Simulation summary

When Al13TiO7N9 (Pm) is calculated with r2SCAN, the shear modulus is 104 GPa and the Young's modulus is 260 GPa.

When Co₂Ir (P3̄m1) is calculated with r2SCAN, the shear modulus is 91 GPa and the Young's modulus is 245 GPa.

We ran r2SCAN on K2Sc3Zr6O6N6 (Cm) and found that its shear modulus is 75 GPa and its Young's modulus is 188 GPa.

When GdH₉C₆O₉ (P2₁) is calculated with r2SCAN, the shear modulus is 14 GPa and the Young's modulus is 33 GPa.

When Zn2InGaSb2Te2 (P1) is calculated with r2SCAN+rVV10, the shear modulus is 25 GPa and the Young's modulus is 64 GPa.

We ran r2SCAN on YbSnCl₄ (P2/m) and found that its shear modulus is 6 GPa and its Young's modulus is 16 GPa.

When RaH2 (Fm-3m) is calculated with r2SCAN, the shear modulus is 16 GPa and the Young's modulus is 40 GPa.

When MgPt₄Zn₁₁ (P4/mmm) is calculated with r2SCAN, the shear modulus is 56 GPa and the Young's modulus is 148 GPa.

When La₂TeS₂ (P3̄m1) is calculated with r2SCAN+rVV10, the shear modulus is 25 GPa and the Young's modulus is 66 GPa.

When Ca₉Pt₂O₉ (I4/mmm) is calculated with r2SCAN, the shear modulus is 68 GPa and the Young's modulus is 171 GPa.

We ran r2SCAN on Nb₂CuAl₃ (R3̄m) and found that its shear modulus is 126 GPa and its Young's modulus is 301 GPa.

We ran r2SCAN on YIr2Si2 (I4/mmm) and found that its shear modulus is 115 GPa and its Young's modulus is 287 GPa.